DFT results

monoclinic FeSc2C2 [C2/m] was studied in r2SCAN, where its magnetic moment equals 0.32 Bohr magnetons per atom.
Within PBEsol, orthorhombic CoIr3Ru2 [Amm2] (-1% strain applied along the [100] axis) is found to have a magnetic moment of 0.14 Bohr magnetons per atom.
tetragonal PuSi3 [P4/mmm] was studied in HSE06, where its magnetic moment equals 0.00 Bohr magnetons per atom.
UNi2P2 [I4/mmm] (+1.5% uniaxial strain along [110]) was studied in r2SCAN, where its magnetic moment equals 0.49 Bohr magnetons per atom.